r2SCAN predicts that Ti₂Pd₂SiGe [Pmc2₁] (SL with (m, n) = (4, 4)) has an average distance from Ge to its 9 nearest neighbors of 2.619 Å.